Simulation summary

When the (110) surface of Sc4ZrRh in C2/m, No. 12 (9.4 Å thick film) is calculated with BEEF-vdW, the calculated bandgap is 0.00 eV. When Ba3SrCa2Mg2 in Immm, No. 71 is calculated with vdW-DF-cx (remark: doubtful: it includes the strain energy of another functional's geometry), the energy of mixing ΔE_mix (reference states: Ba3Sr3Mg2 and Ba3Ca3Mg2, both in space group Immm) is -1.432 meV atom⁻¹. When neutral V(Al) in La2Ru2Al in Immm, No. 71 (35 atoms per supercell, pure elements as reference) is calculated with PET-OMAD-S (machine-learned potential), the formation energy is 2.19 eV. We ran SCAN+rVV10 on Fe(Mg) in B8 magnesium telluride (1/36 substitution) and found that its total magnetic moment per cell is 4 μB and its maximum local spin moment is 3.420 μB.